Crystal; Space group; Theory; V/N [Å^3/atom]
ordered Si₀.₅Ge₂.₅P₄; Pm, monoclinic; PET-MAD-S 1.6 (machine-learned potential); 22.9